TiSi3O8 (P-4, #81) by DFT-LDA -> enthalpy of mixing ΔH_mix from the I-42d end members SiO2 and TiO2 15.54 meV atom⁻¹